First-principles data

AM05 gives a tetragonal VWSn(101) slab (I4/mmm, #139) (9.4 Å film) a work function of 3.44 eV. DFT (PBEsol) gives a cubic MnRuCoSn(110) slab (F-43m, #216) (6.4 Å film) a work function of 4.52 eV.